1. MgSnBi2 intermetallic (I-42d), pressurized to 1.5 GPa: TPSS volume 37 Å³ per atom